Simulation summary

LAK on r2SCAN geometries gives an O atom (bonded to 2 Ga and 1 Zn; 2.45 Å from the defect) at an O vacancy holding one H (charge +1; as H on metal; the missing O was bonded to 2 Ga and 2 Zn; nearest metals Zn at 1.7 Å, Ga at 1.7 Å, Ga at 2.3 Å, Zn at 2.6 Å and Zn at 3.6 Å) in amorphous InGaZnO4 (remark: such values missed their lab check; a learned potential made the glass) a ¹⁷O QCC (C_Q) of 3.63 MHz.